Relaxed structures from a DFT study of interstitial H in amorphous In-Ga-Sn oxide (In:Ga:Sn = 1:1:1)

They can include metastable forms and reference structures, such as a clean host or a free molecule. Learned potentials proposed many of the starting structures, and made any amorphous part.

A periodic cell (Ga19HIn19O95Sn19, charge +1), relaxed in r2SCAN:
153
Lattice="12.4358 0 0 0 12.4358 0 0 0 12.4358" pbc="T T T"
O 8.067 2.338 0.072
In 8.141 10.499 0.061
O 1.147 2.088 0.203
In 2.071 3.981 0.321
O 10.819 9.993 0.302
O 0.762 11.909 0.419
O 6.734 8.941 0.649
Ga 2.463 10.655 0.593
O 8.817 12.409 0.648
O 12.432 4.712 0.682
O 2.063 6.283 0.727
O 9.648 7.752 0.743
O 3.912 9.482 0.802
O 6.125 11.505 0.763
O 4.84 6.981 0.859
H 11.523 6.966 0.888
Sn 6.798 1.036 0.968
Ga 7.84 7.496 1.021
O 10.835 1.813 1.071
O 6.365 4.562 1.137
O 12.159 7.507 1.399
O 5.103 1.88 1.555
Sn 0.169 0.894 1.74
O 9.322 4.753 1.657
Sn 11.082 3.803 1.829
Sn 10.758 8.962 2.035
Ga 0.832 6.157 2.213
O 2.872 3.832 2.317
O 9.021 10.054 2.349
In 5.135 10.365 2.295
O 2.239 10.8 2.426
Sn 5.104 3.533 2.534
In 4.096 6.976 2.746
O 7.318 0.494 2.822
O 1.9 1.092 2.769
O 7.662 7.068 2.804
O 12.358 2.628 2.855
O 11.47 12.008 2.924
In 9.35 12.222 2.854
O 7.179 3.361 3.176
Sn 8.076 5.149 3.244
O 12.022 5.19 3.152
O 2.052 7.021 3.355
O 4.053 8.889 3.449
O 5.13 5.33 3.461
O 12.415 9.212 3.538
Sn 1.701 3.001 3.805
O 10.117 8.079 3.834
Sn 2.086 9.295 3.769
O 6.586 10.113 3.802
O 4.431 11.796 3.786
Ga 2.66 12.274 3.859
Sn 8.339 9.176 4.166
O 9.26 1.403 4.262
Sn 7.155 1.734 4.408
O 5.095 2.502 4.375
O 9.575 4.38 4.375
O 9.31 10.88 4.923
O 1.709 11.052 4.942
In 11.981 11.18 4.908
O 2.909 4.35 4.971
Ga 11.645 8.113 4.985
Ga 5.629 11.179 5.065
O 2.413 1.567 5.163
In 11.464 4.917 5.22
O 7.31 5.484 5.18
Ga 5.468 5.378 5.295
O 0.379 3.355 5.41
O 0.16 6.645 5.476
O 6.74 0.112 5.55
O 11.928 0.726 5.622
In 2.342 6.346 5.633
O 2.241 8.491 5.597
O 4.561 6.887 5.697
Ga 10.209 1.448 5.795
Sn 3.918 2.78 6.012
O 7.782 8.642 5.96
O 11.445 9.507 6.119
O 7.535 2.585 6.196
Sn 8.625 4.335 6.249
O 4.867 10.064 6.296
O 10.026 5.847 6.561
Sn 0.834 1.805 6.716
O 10.255 3.108 6.684
O 5.21 4.205 6.699
In 5.937 8.201 6.739
Ga 8.826 11.13 6.707
Ga 3.025 9.52 6.888
O 4.586 1.172 7.007
O 9.57 0.373 7.139
O 2.347 3.047 7.332
In 6.675 0.973 7.572
O 1.804 0.406 7.764
O 2.155 6.213 7.769
O 7.385 11.495 7.836
O 1.316 9.297 7.978
O 11.969 11.278 7.954
O 4.12 8.488 8.078
Ga 11.302 9.513 8.07
O 8.232 4.478 8.188
O 9.495 10.12 8.189
O 3.219 10.917 8.183
Ga 10.347 6.259 8.306
O 6.146 6.454 8.309
O 11.666 7.599 8.26
Ga 3.592 0.443 8.365
O 12.05 2.008 8.363
Sn 6.263 4.416 8.521
Ga 1.067 7.548 8.498
Ga 1.305 11.146 8.488
Ga 10.495 3.101 8.557
O 6.589 9.14 8.718
In 10.817 0.26 8.87
O 6.131 2.463 8.899
Ga 4.874 10.086 8.889
O 11.178 4.732 9.024
In 2.364 3.811 9.148
In 3.944 6.693 9.052
O 4.269 4.63 9.296
Ga 7.921 10.378 9.299
O 5.08 12.042 9.257
O 9.645 1.891 9.702
O 9.281 6.86 9.658
O 3.202 1.793 9.869
In 7.271 7.42 9.907
O 2.11 7.368 10.095
O 11.519 9.531 10.083
O 1.083 11.688 10.243
In 5.022 2.72 10.686
O 1.333 4.347 10.75
O 6.526 4.393 10.699
O 7.365 11.44 10.736
O 5.198 7.145 10.791
O 8.416 9.127 10.799
O 4.879 9.816 10.759
In 11.769 4.764 11.042
O 10.857 12.392 10.987
In 10.246 8.171 11.075
In 1.99 0.79 11.323
O 11.904 6.854 11.255
Sn 5.34 11.716 11.263
Sn 12.136 10.833 11.479
O 5.879 1.146 11.576
O 10.164 3.674 11.724
Sn 9.753 1.504 11.787
Sn 1.244 7.521 11.847
O 4.031 4.081 12.007
O 7.511 6.399 11.989
Sn 5.448 5.527 12.075
O 3.435 11.946 12.062
In 8.219 4.377 12.217
Ga 5.068 8.548 12.159
O 1.238 9.461 12.173

A periodic cell (Ga19HIn19O95Sn19, charge +1), relaxed in HSE06:
153
Lattice="12.4358 0 0 0 12.4358 0 0 0 12.4358" pbc="T T T"
O 8.062 2.308 0.046
In 8.118 10.497 0.063
O 1.178 2.064 0.211
In 2.068 3.968 0.319
O 10.84 10.002 0.332
O 0.76 11.899 0.428
Ga 2.473 10.621 0.582
O 8.822 12.396 0.644
O 0.004 4.696 0.671
O 2.026 6.29 0.705
O 9.633 7.78 0.738
O 6.739 8.919 0.66
O 4.819 6.952 0.84
O 3.936 9.476 0.798
O 6.134 11.494 0.768
H 11.503 6.992 0.876
Sn 6.799 1.024 0.971
Ga 7.836 7.459 1.014
O 10.852 1.807 1.065
O 6.32 4.513 1.101
O 12.129 7.514 1.412
O 5.125 1.862 1.591
Sn 0.182 0.895 1.733
O 9.328 4.697 1.677
Sn 11.1 3.794 1.807
Sn 10.74 8.965 2.042
Ga 0.816 6.174 2.201
O 2.874 3.804 2.312
In 5.161 10.326 2.29
O 9.04 10.082 2.392
O 2.237 10.763 2.41
Sn 5.109 3.523 2.542
In 4.097 6.959 2.729
O 7.354 0.52 2.815
O 1.887 1.077 2.787
O 12.38 2.634 2.827
O 7.666 6.98 2.767
In 9.368 12.244 2.84
O 11.479 12.043 2.941
O 12.022 5.181 3.131
O 7.18 3.363 3.176
Sn 8.113 5.12 3.267
O 2.052 7.034 3.325
O 4.051 8.864 3.423
O 5.101 5.317 3.459
O 12.423 9.221 3.531
O 4.44 11.77 3.744
Sn 1.699 3.002 3.805
O 10.111 8.12 3.848
Sn 2.09 9.266 3.753
O 6.595 10.113 3.805
Ga 2.671 12.221 3.785
Sn 8.358 9.231 4.214
O 9.263 1.382 4.29
Sn 7.162 1.741 4.405
O 5.101 2.526 4.389
O 9.591 4.369 4.405
O 1.732 11.044 4.909
In 12.033 11.204 4.892
O 2.877 4.361 4.969
Ga 11.652 8.152 4.983
O 9.27 10.9 4.981
Ga 5.622 11.182 5.047
O 2.408 1.605 5.168
In 11.475 4.938 5.204
O 7.319 5.442 5.175
Ga 5.482 5.379 5.285
O 0.36 3.354 5.394
O 0.156 6.667 5.442
O 6.691 0.139 5.54
O 11.945 0.725 5.649
In 2.349 6.358 5.626
O 2.256 8.495 5.581
O 4.569 6.878 5.697
Ga 10.228 1.453 5.81
O 7.754 8.53 5.914
Sn 3.903 2.804 6.01
O 11.465 9.555 6.111
O 7.546 2.578 6.19
Sn 8.632 4.33 6.267
O 4.864 10.059 6.27
O 10.046 5.821 6.576
Sn 0.856 1.824 6.707
O 10.244 3.102 6.71
O 5.205 4.209 6.689
In 5.92 8.206 6.728
Ga 8.857 11.189 6.758
Ga 3.034 9.524 6.878
O 4.568 1.209 7.025
O 9.628 0.395 7.181
O 2.342 3.075 7.345
In 6.651 1.007 7.547
O 2.163 6.275 7.734
O 1.8 0.418 7.774
O 7.404 11.559 7.856
O 1.333 9.317 7.964
O 11.967 11.277 8.008
O 4.122 8.5 8.081
Ga 11.279 9.532 8.078
O 8.183 4.504 8.174
O 11.663 7.628 8.248
O 9.472 10.108 8.192
O 3.223 10.926 8.165
Ga 10.347 6.281 8.307
O 6.123 6.466 8.318
Ga 3.591 0.439 8.364
O 12.086 2.037 8.358
Sn 6.231 4.431 8.516
Ga 1.066 7.575 8.472
Ga 1.312 11.151 8.497
Ga 10.533 3.115 8.561
O 6.582 9.162 8.707
In 10.878 0.305 8.898
O 6.122 2.478 8.893
Ga 4.861 10.085 8.905
In 3.924 6.701 9.038
O 11.15 4.756 9.054
In 2.389 3.742 9.197
O 4.248 4.649 9.272
Ga 7.903 10.393 9.301
O 5.055 12.028 9.281
O 9.269 6.908 9.634
O 9.708 1.915 9.731
O 3.213 1.775 9.892
In 7.26 7.429 9.888
O 2.078 7.357 10.082
O 11.503 9.532 10.109
O 1.088 11.682 10.258
In 5.049 2.705 10.689
O 1.308 4.304 10.748
O 6.505 4.381 10.692
O 7.348 11.434 10.748
O 5.2 7.134 10.787
O 8.396 9.132 10.807
O 4.888 9.806 10.768
O 10.874 12.402 11.002
In 11.76 4.765 11.053
In 10.224 8.181 11.077
In 2.006 0.764 11.34
O 11.875 6.852 11.281
Sn 5.337 11.701 11.274
Sn 12.133 10.831 11.492
O 5.847 1.13 11.605
Sn 9.766 1.506 11.796
O 10.16 3.681 11.757
Sn 1.22 7.516 11.826
O 4.005 4.075 11.957
O 7.51 6.366 11.984
Sn 5.433 5.507 12.055
O 3.438 11.918 12.065
In 8.199 4.35 12.244
Ga 5.078 8.526 12.158
O 1.243 9.447 12.159

A periodic cell (Ga19HIn19O95Sn19, charge +1), relaxed in r2SCAN:
153
Lattice="12.4358 0 0 0 12.4358 0 0 0 12.4358" pbc="T T T"
O 8.146 2.249 0.044
In 8.139 10.447 0.083
O 10.81 9.836 0.223
O 1.235 2.031 0.268
In 1.999 3.971 0.313
O 0.689 11.893 0.389
O 12.319 4.567 0.538
Ga 2.476 10.678 0.585
O 2.006 6.165 0.718
O 9.631 7.563 0.698
O 6.724 8.937 0.726
O 6.148 11.526 0.745
O 10.902 1.924 0.824
O 3.927 9.52 0.835
O 8.871 12.297 0.755
O 4.787 6.994 0.922
Sn 6.753 1.053 1.003
Ga 7.809 7.451 1.027
O 6.248 4.479 1.112
O 0.022 7.73 1.373
O 5.054 1.809 1.635
Sn 0.144 0.898 1.707
O 9.249 4.605 1.667
Sn 11.079 3.845 1.871
Sn 10.796 8.735 1.94
Ga 0.857 6.32 2.245
O 2.869 3.778 2.333
O 9.086 9.918 2.345
In 5.186 10.383 2.3
O 2.227 10.807 2.42
Sn 5.033 3.494 2.564
O 7.327 0.477 2.828
O 1.836 1.076 2.804
O 7.657 7.001 2.812
O 12.291 2.61 2.855
In 4.222 7.021 2.884
O 11.447 12.048 2.91
In 9.322 12.097 2.971
O 12.078 5.23 3.092
O 7.16 3.311 3.152
Sn 8.078 5.086 3.277
O 2.142 7.055 3.391
O 5.167 5.291 3.479
O 4.1 8.953 3.496
O 0.025 9.238 3.627
Sn 1.68 2.988 3.802
O 10.176 7.971 3.812
Sn 2.112 9.295 3.787
O 6.641 10.11 3.808
O 4.462 11.807 3.78
Ga 2.679 12.26 3.831
Sn 8.376 9.089 4.155
O 9.246 1.345 4.315
Sn 7.152 1.717 4.427
O 5.099 2.506 4.413
O 9.605 4.323 4.375
O 9.283 10.84 4.934
In 12.039 11.149 4.874
O 2.899 4.354 5.001
Ga 11.68 8.108 4.991
O 1.767 11.052 4.957
Ga 5.644 11.158 5.067
O 2.427 1.573 5.151
In 11.477 4.922 5.19
O 7.325 5.418 5.196
Ga 5.482 5.341 5.314
O 0.37 3.338 5.401
O 0.195 6.622 5.447
O 6.743 0.096 5.564
O 11.937 0.697 5.6
In 2.353 6.358 5.639
O 4.588 6.883 5.645
O 2.277 8.492 5.634
Ga 10.23 1.42 5.823
O 7.791 8.482 5.909
Sn 3.911 2.769 6.035
O 11.414 9.497 6.11
O 7.529 2.567 6.217
Sn 8.639 4.295 6.285
O 4.892 10.069 6.331
O 10.032 5.811 6.531
Sn 0.873 1.749 6.679
O 10.257 3.074 6.721
O 5.188 4.207 6.728
Ga 8.868 11.15 6.734
In 5.953 8.188 6.754
Ga 3.046 9.522 6.931
O 4.574 1.143 7
O 9.624 0.38 7.219
O 2.358 2.979 7.367
In 6.627 0.945 7.595
O 1.83 0.317 7.667
O 2.107 6.173 7.83
O 7.424 11.502 7.85
O 11.981 11.241 7.89
O 1.366 9.266 8.029
Ga 11.285 9.489 8.045
O 4.15 8.48 8.092
O 8.207 4.495 8.209
O 11.686 7.581 8.178
O 9.488 10.085 8.182
O 12.108 1.971 8.328
Ga 10.342 6.276 8.265
O 3.24 10.897 8.279
Ga 3.59 0.423 8.378
O 6.119 6.462 8.351
Sn 6.237 4.421 8.543
Ga 1.3 11.123 8.482
Ga 10.618 3.096 8.559
Ga 1.037 7.562 8.64
O 6.619 9.144 8.726
In 10.939 0.248 8.893
O 6.112 2.466 8.908
In 2.207 4.204 8.912
O 11.256 4.758 8.939
Ga 4.924 10.089 8.91
In 3.95 6.747 9.139
O 5.167 12.036 9.226
O 4.208 4.656 9.287
Ga 7.953 10.386 9.323
O 9.261 7.001 9.52
O 3.219 1.652 9.833
In 7.258 7.415 9.938
O 9.955 2.047 9.968
O 11.561 9.477 10.02
O 2.086 7.277 10.198
O 0.915 11.811 10.173
In 4.872 2.728 10.625
O 1.285 4.109 10.666
O 6.409 4.389 10.711
O 5.144 7.181 10.844
O 8.394 9.113 10.839
O 4.976 9.844 10.79
O 7.449 11.503 10.765
O 10.654 12.104 10.905
In 11.823 4.819 10.954
In 10.253 8.151 11.044
O 11.951 6.897 11.098
Sn 5.367 11.773 11.244
In 1.97 0.802 11.278
Sn 12.145 10.751 11.452
O 5.85 1.221 11.6
O 9.833 4.931 11.559
Sn 9.699 1.166 11.834
O 3.947 4.076 12.002
O 7.365 6.391 12.015
Sn 1.154 7.551 11.981
O 1.351 9.524 12.004
O 3.424 11.942 12.009
Sn 5.324 5.54 12.104
In 7.985 4.278 12.238
H 9.9 5.671 12.194
Ga 5.061 8.568 12.204

A periodic cell (Ga19HIn19O95Sn19, charge +1), relaxed in HSE06:
153
Lattice="12.4358 0 0 0 12.4358 0 0 0 12.4358" pbc="T T T"
O 8.143 2.221 0.034
In 8.115 10.447 0.073
O 10.817 9.833 0.225
O 1.259 2.017 0.264
In 1.998 3.966 0.304
O 0.686 11.886 0.402
O 12.322 4.537 0.519
Ga 2.487 10.65 0.581
O 1.968 6.17 0.723
O 9.611 7.576 0.682
O 6.729 8.918 0.722
O 6.155 11.519 0.748
O 8.888 12.275 0.74
O 10.914 1.909 0.829
O 3.947 9.506 0.828
O 4.774 6.968 0.893
Sn 6.748 1.044 1.002
Ga 7.797 7.419 1.016
O 6.222 4.452 1.094
O 12.425 7.734 1.383
Sn 0.16 0.901 1.702
O 5.077 1.809 1.661
O 9.262 4.545 1.681
Sn 11.098 3.832 1.855
Sn 10.761 8.729 1.923
O 2.868 3.756 2.334
Ga 0.83 6.336 2.252
In 5.203 10.341 2.292
O 9.095 9.934 2.366
O 2.243 10.776 2.412
Sn 5.035 3.493 2.577
O 7.368 0.506 2.813
O 1.827 1.064 2.824
O 12.319 2.618 2.831
O 7.677 6.929 2.778
In 4.181 6.989 2.83
O 11.458 12.073 2.925
In 9.34 12.109 2.966
O 12.057 5.228 3.075
O 7.153 3.318 3.162
Sn 8.11 5.059 3.287
O 2.13 7.056 3.383
O 5.125 5.292 3.481
O 4.099 8.908 3.467
O 0.068 9.252 3.643
O 4.475 11.777 3.74
Sn 1.682 2.987 3.809
O 10.188 8.022 3.814
Sn 2.131 9.278 3.79
O 6.647 10.105 3.8
Ga 2.698 12.218 3.767
Sn 8.393 9.133 4.182
O 9.249 1.327 4.338
Sn 7.159 1.72 4.421
O 5.097 2.524 4.422
O 9.613 4.319 4.4
O 1.805 11.051 4.937
In 12.098 11.17 4.855
O 2.869 4.365 5.008
Ga 11.701 8.146 4.99
O 9.24 10.858 4.96
Ga 5.644 11.153 5.046
O 2.421 1.608 5.162
In 11.481 4.939 5.182
O 7.328 5.384 5.185
Ga 5.49 5.349 5.307
O 0.352 3.339 5.389
O 0.191 6.638 5.427
O 6.698 0.119 5.549
O 11.955 0.694 5.622
In 2.358 6.364 5.649
O 2.296 8.489 5.632
O 4.588 6.867 5.694
Ga 10.248 1.422 5.834
O 7.766 8.417 5.864
Sn 3.899 2.79 6.035
O 11.432 9.543 6.103
O 7.534 2.56 6.207
Sn 8.637 4.29 6.294
O 4.894 10.054 6.3
O 10.043 5.788 6.547
Sn 0.885 1.766 6.682
O 10.235 3.064 6.745
O 5.187 4.208 6.72
In 5.947 8.191 6.748
Ga 8.884 11.188 6.759
Ga 3.059 9.526 6.925
O 4.558 1.177 7.015
O 9.667 0.385 7.238
O 2.35 3.006 7.379
In 6.609 0.978 7.57
O 1.822 0.335 7.687
O 2.097 6.192 7.833
O 11.984 11.244 7.944
O 7.438 11.559 7.859
O 1.383 9.278 8.023
Ga 11.273 9.508 8.049
O 4.152 8.494 8.101
O 8.164 4.505 8.192
O 11.684 7.603 8.177
O 9.47 10.081 8.179
O 3.247 10.909 8.249
O 12.114 1.986 8.321
Ga 10.347 6.288 8.267
Ga 3.587 0.434 8.384
O 6.118 6.474 8.365
Sn 6.21 4.435 8.538
Ga 1.311 11.128 8.492
Ga 10.625 3.099 8.567
Ga 1.037 7.585 8.636
O 6.613 9.163 8.713
In 10.966 0.276 8.909
O 6.095 2.482 8.9
In 2.206 4.238 8.915
Ga 4.914 10.095 8.921
O 11.233 4.765 8.959
In 3.945 6.772 9.146
O 5.147 12.027 9.245
O 4.199 4.692 9.274
Ga 7.934 10.402 9.315
O 9.263 7.008 9.523
O 3.229 1.637 9.858
In 7.264 7.422 9.921
O 9.98 2.048 9.988
O 11.557 9.48 10.035
O 2.065 7.291 10.203
O 0.957 11.779 10.202
In 4.878 2.716 10.624
O 1.275 4.143 10.656
O 6.397 4.37 10.71
O 5.154 7.173 10.839
O 8.383 9.116 10.834
O 4.977 9.841 10.794
O 7.429 11.493 10.768
O 10.691 12.124 10.911
In 11.81 4.832 10.957
In 10.242 8.169 11.04
O 11.926 6.901 11.121
In 1.992 0.78 11.293
Sn 5.364 11.765 11.251
Sn 12.15 10.749 11.461
O 5.826 1.209 11.618
O 9.821 4.901 11.577
Sn 9.714 1.158 11.846
O 3.931 4.08 11.969
O 7.357 6.365 12.003
Sn 1.129 7.546 11.983
O 1.34 9.507 12.027
O 3.432 11.922 12.025
Sn 5.324 5.521 12.084
In 7.971 4.251 12.247
H 9.873 5.659 12.183
Ga 5.07 8.552 12.194

A periodic cell (Ga19HIn19O95Sn19, charge -1), relaxed in r2SCAN:
153
Lattice="12.4358 0 0 0 12.4358 0 0 0 12.4358" pbc="T T T"
O 8.122 2.293 0.108
In 8.123 10.441 0.109
O 10.826 9.943 0.246
O 1.344 2.133 0.43
In 2.15 4.068 0.409
O 0.678 11.994 0.374
Ga 2.464 10.696 0.548
O 10.939 1.72 0.557
O 2.071 6.321 0.703
O 9.624 7.7 0.723
O 6.689 8.928 0.694
O 3.872 9.484 0.713
O 8.779 12.33 0.724
O 12.433 4.764 0.786
O 4.867 6.973 0.828
O 6.098 11.482 0.786
Sn 6.759 1.019 1.043
O 6.338 4.495 1.025
Ga 7.822 7.479 1.046
O 12.417 7.769 1.335
Sn 10.8 3.675 1.357
O 5.1 1.895 1.633
Sn 0.024 0.92 1.736
O 9.156 4.786 1.717
Sn 10.815 8.832 1.965
O 3.462 4.475 2.063
Ga 0.668 6.231 2.099
O 9.047 9.95 2.31
In 5.153 10.115 2.265
O 2.185 10.709 2.379
Sn 5.228 3.599 2.564
In 3.871 6.574 2.581
O 11.871 2.671 2.735
O 7.293 0.449 2.871
O 1.614 0.972 2.947
O 7.745 7.188 2.881
O 11.393 12.001 2.917
In 9.278 12.079 2.996
H 12.16 4.376 3.118
O 7.254 3.337 3.171
O 11.892 5.31 3.227
O 3.999 8.598 3.28
Sn 7.982 5.216 3.384
O 1.911 6.937 3.381
O 5.518 5.451 3.47
O 0.001 9.242 3.617
Sn 1.626 3.013 3.739
Sn 2.095 9.129 3.711
O 4.41 11.66 3.677
Ga 2.629 12.108 3.723
O 10.182 8.017 3.826
O 6.59 10.03 3.777
Sn 8.347 9.045 4.108
O 9.238 1.368 4.276
Sn 7.153 1.734 4.434
O 5.143 2.53 4.402
O 9.507 4.442 4.477
O 9.249 10.826 4.861
O 1.777 10.974 4.937
In 12.069 11.185 4.888
Ga 11.671 8.133 5.016
Ga 5.625 11.146 4.993
O 3.362 4.638 5.109
O 2.424 1.706 5.207
O 7.269 5.535 5.333
O 0.352 3.432 5.441
In 11.389 4.955 5.353
Ga 5.332 5.39 5.351
O 6.687 0.089 5.537
O 11.957 0.749 5.606
O 0.138 6.654 5.57
O 2.276 8.477 5.606
In 2.328 6.372 5.73
Ga 10.225 1.454 5.78
Sn 3.941 2.843 6.039
O 4.605 6.927 5.958
O 7.843 8.772 5.996
O 11.407 9.541 6.12
O 7.585 2.524 6.233
Sn 8.58 4.338 6.318
O 4.88 10.064 6.268
Sn 0.859 1.872 6.707
O 10.245 3.111 6.698
O 5.385 4.128 6.746
O 9.965 5.883 6.651
Ga 8.791 11.038 6.665
In 6.019 8.217 6.784
Ga 3.054 9.544 6.879
O 4.589 1.222 7.044
O 9.583 0.306 7.069
O 2.341 3.157 7.355
In 6.665 0.968 7.562
O 1.813 0.452 7.742
O 7.406 11.509 7.85
O 2.119 6.253 7.866
O 12.004 11.275 7.905
O 1.363 9.327 8.005
O 4.142 8.563 8.127
Ga 11.312 9.524 8.062
O 11.692 7.619 8.236
O 9.501 10.117 8.19
O 3.239 10.971 8.186
O 12.016 2.013 8.347
O 8.307 4.374 8.286
Ga 3.59 0.476 8.379
Ga 10.375 6.296 8.366
O 6.266 6.466 8.35
Ga 1.32 11.195 8.484
Ga 10.467 3.13 8.577
Sn 6.311 4.422 8.553
Ga 1.071 7.612 8.637
O 6.628 9.178 8.739
In 10.822 0.255 8.773
O 6.2 2.446 8.941
Ga 4.908 10.132 8.898
O 11.198 4.742 9.044
In 3.949 6.74 9.015
In 2.403 3.875 9.199
O 4.303 4.691 9.209
Ga 7.964 10.419 9.329
O 5.104 12.072 9.288
O 9.666 1.895 9.745
O 9.305 6.885 9.709
O 3.204 1.794 9.868
In 7.292 7.442 9.947
O 11.567 9.506 10.044
O 2.124 7.393 10.202
O 0.981 11.867 10.198
In 5.04 2.681 10.655
O 6.53 4.395 10.693
O 1.292 4.168 10.815
O 5.178 7.155 10.752
O 8.415 9.148 10.827
O 4.963 9.841 10.764
O 7.446 11.52 10.775
O 10.592 12.104 10.806
In 11.829 4.883 11.043
O 11.961 6.929 11.12
In 10.271 8.194 11.121
Sn 5.356 11.733 11.296
In 1.951 0.888 11.367
Sn 12.117 10.852 11.424
O 5.896 1.159 11.632
Sn 9.534 1.154 11.672
O 10.155 3.987 11.833
O 3.968 4.092 11.774
Sn 5.377 5.512 12.029
O 7.45 6.433 11.995
Sn 1.178 7.643 11.952
O 1.298 9.611 11.988
O 3.414 11.995 12.027
Ga 5.035 8.514 12.124
In 8.129 4.384 12.233

A periodic cell (Ga19HIn19O95Sn19, charge -1), relaxed in HSE06:
153
Lattice="12.4358 0 0 0 12.4358 0 0 0 12.4358" pbc="T T T"
O 8.118 2.273 0.083
In 8.105 10.436 0.099
O 10.829 9.947 0.26
O 1.361 2.123 0.437
In 2.154 4.061 0.403
O 0.655 11.998 0.385
Ga 2.483 10.649 0.529
O 10.945 1.719 0.557
O 2.04 6.32 0.679
O 9.609 7.72 0.707
O 6.695 8.905 0.692
O 3.901 9.47 0.703
O 8.771 12.318 0.704
O 12.434 4.749 0.788
O 4.852 6.945 0.805
O 6.11 11.463 0.786
Sn 6.781 0.994 1.042
O 6.332 4.482 1.009
Ga 7.821 7.45 1.035
Sn 10.812 3.663 1.345
O 12.388 7.758 1.334
Sn 0.029 0.928 1.747
O 5.152 1.89 1.658
O 9.169 4.743 1.726
O 3.476 4.465 2.026
Sn 10.797 8.827 1.957
Ga 0.662 6.231 2.091
O 9.052 9.952 2.337
In 5.171 10.08 2.256
O 2.188 10.669 2.348
Sn 5.235 3.604 2.56
In 3.868 6.557 2.562
O 11.851 2.662 2.726
O 7.332 0.467 2.868
O 7.776 7.134 2.861
O 11.387 12.026 2.948
O 1.606 0.956 2.968
In 9.276 12.056 3.042
H 12.162 4.365 3.111
O 7.255 3.344 3.175
O 11.912 5.3 3.227
O 3.993 8.58 3.249
Sn 8.026 5.191 3.393
O 1.917 6.941 3.353
O 5.482 5.446 3.462
O 0.029 9.254 3.604
O 4.424 11.636 3.628
Ga 2.646 12.064 3.637
Sn 2.103 9.105 3.693
Sn 1.625 3.034 3.765
O 10.197 8.054 3.821
O 6.59 10.011 3.772
Sn 8.337 9.025 4.12
O 9.232 1.337 4.322
Sn 7.147 1.743 4.43
O 5.141 2.564 4.41
O 9.531 4.439 4.5
O 9.146 10.808 4.903
O 1.818 10.973 4.897
In 12.148 11.222 4.864
Ga 11.686 8.185 5.007
Ga 5.621 11.141 4.967
O 3.333 4.645 5.119
O 2.409 1.76 5.238
Ga 5.331 5.383 5.335
O 7.266 5.466 5.303
In 11.403 4.991 5.351
O 6.627 0.119 5.521
O 0.329 3.447 5.467
O 0.136 6.693 5.547
O 11.986 0.758 5.638
O 2.292 8.488 5.585
In 2.34 6.392 5.735
Ga 10.258 1.472 5.793
O 4.599 6.915 5.944
O 7.814 8.538 5.924
Sn 3.928 2.87 6.048
O 11.433 9.611 6.098
O 7.576 2.524 6.225
O 4.883 10.055 6.239
Sn 8.582 4.33 6.328
Sn 0.877 1.903 6.725
O 10.224 3.105 6.732
O 5.366 4.14 6.75
O 9.979 5.855 6.666
Ga 8.834 11.13 6.698
In 5.996 8.207 6.768
Ga 3.065 9.551 6.863
O 9.649 0.335 7.104
O 4.567 1.255 7.064
O 2.344 3.179 7.396
In 6.636 1.005 7.538
O 1.806 0.472 7.776
O 2.122 6.329 7.84
O 7.429 11.576 7.853
O 1.375 9.355 7.986
O 12.001 11.283 7.966
O 4.14 8.57 8.122
Ga 11.288 9.55 8.06
O 11.681 7.655 8.222
O 9.473 10.105 8.168
O 3.246 10.982 8.158
O 8.252 4.397 8.27
Ga 3.589 0.477 8.388
O 12.042 2.047 8.359
Ga 10.375 6.318 8.366
O 6.243 6.479 8.358
Ga 1.329 11.201 8.498
Ga 10.491 3.144 8.591
Sn 6.276 4.441 8.552
Ga 1.063 7.65 8.614
O 6.617 9.202 8.713
In 10.876 0.302 8.807
O 6.175 2.463 8.935
Ga 4.895 10.13 8.902
In 3.915 6.758 9.021
O 11.17 4.765 9.073
O 4.284 4.726 9.205
In 2.453 3.794 9.272
Ga 7.944 10.43 9.313
O 5.08 12.06 9.309
O 9.293 6.926 9.684
O 9.712 1.913 9.778
O 3.221 1.775 9.913
In 7.283 7.452 9.923
O 11.548 9.513 10.061
O 2.084 7.413 10.196
O 1.002 11.847 10.227
In 5.083 2.659 10.679
O 6.523 4.38 10.693
O 5.179 7.142 10.746
O 1.287 4.173 10.823
O 8.397 9.151 10.819
O 4.963 9.828 10.763
O 7.421 11.5 10.771
O 10.611 12.118 10.815
In 11.829 4.884 11.053
O 11.927 6.924 11.132
In 10.25 8.204 11.113
Sn 5.356 11.71 11.303
In 1.964 0.856 11.404
Sn 12.112 10.85 11.438
O 5.882 1.129 11.657
Sn 9.551 1.151 11.687
O 3.971 4.075 11.748
O 10.156 3.999 11.846
Sn 1.141 7.635 11.943
Sn 5.377 5.495 12.013
O 7.452 6.411 11.983
O 1.282 9.594 12.001
O 3.42 11.965 12.038
Ga 5.048 8.489 12.116
In 8.127 4.368 12.244
